DFT results

[RPBE] Cr7Se12 (C2/m), (001) face, slab: large: DFT-RPBE adsorption energy E_ads of H = -0.33 eV, energy of adsorption of OH (GGA-RPBE) = 0.87 eV, E_ads(H) − E_ads(OH) (RPBE) = -1.20 eV
[RPBE] ZrGeTe (P4/nmm), (001) face, slab: large: DFT-RPBE adsorption energy E_ads of H = 0.73 eV, energy of adsorption of OH (GGA-RPBE) = 0.87 eV, E_ads(H) − E_ads(OH) (RPBE) = -0.15 eV